A surface Co atom (bonded to 9 Co, and to C of the adsorbate; level with the adsorbate-free surface's top heavy atom; one of 3 alike) beside the adsorbed product of the step SiMe3* → SiMe2* + Me* (earlier: SiMe3(NMe2) dissociates at its bond to NMe2) on bare Co(0001) (coverage 1.19 per nm²) was studied in r2SCAN on r2SCAN+rVV10 geometries (remark: the product may have lower forms), where its atoms-in-molecules (AIM) charge on Co in the ground state equals 0.10 e, its Bader charge of Co with the core hole (hole charge included) equals -0.01 e, its m_spin at the Co site (ground state) equals 1.79 μ_B and its local spin magnetic moment on Co in the core-hole state equals 0.47 μ_B.

Within r2SCAN on r2SCAN+rVV10 geometries, a surface Co atom (bonded to 7 Si, and to C of the adsorbate; 1.2 Å below the adsorbate-free surface's top heavy atom) beside intact adsorbed W(CO)6 on bare CoSi2(111), ending in a Si-Co-Si trilayer (coverage 0.91 per nm²) (remark: partly dissociated, with a bond stretched by over 18%; at best metastable, as a reacted form is lower) is found to have an atoms-in-molecules (AIM) charge on Co in the ground state of -1.05 e and a Bader charge of Co with the core hole (hole charge included) of -0.75 e.